First-principles data

Formula & Method & Remark & Static dielectric constant \\
\hline
glassy IZO (Zn:In = 75:25) & DFT-r2SCAN & a learned potential made the glass & 13.1 \\